Calculated properties

single In_Ru defect on a site 3.9 Å under the stepped (101̄5) surface of Ru by BEEF-vdW on rescaled rev-vdW-DF2 geometries (remark: the same calculation in rev-vdW-DF2 missed its lab check on pure metals) -> substitution energy (In taken from gaseous InH3 minus 3/2 H2, Ru returned to solid Ru) -1.10 eV
one As atom filling a single Nb vacancy 4.1 Å beneath the Si-terminated (101̄2) facet of NbSi₂ by rev-vdW-DF2 (remark: this method missed its lab check on pure metals; metastable, as a structure with a displaced host atom lies lower) -> substitution energy (As taken from gaseous AsH3 minus 3/2 H2, Nb returned to solid Nb) 3.30 eV
Si-terminated C54 TiSi₂(111) slab with Zn substituted at one Si site 3.1 Å below the surface, axes a < b < c by RPBE on rescaled rev-vdW-DF2 geometries (remark: the same calculation in rev-vdW-DF2 missed its lab check on pure metals; the clean surface is partly reconstructed) -> substitution energy (Zn taken from solid Zn, Si returned to solid Si) 0.77 eV, segregation energy (from the like site 4.4 Å deep, negative if this site is favored) -0.11 eV
As in place of one Al atom 4.3 Å below the Al/Rh-terminated RhAl(110) surface by rev-vdW-DF2 (remark: this method missed its lab check on pure metals) -> substitution energy (As taken from gaseous AsH3 minus 3/2 H2, Al returned to solid Al) 1.77 eV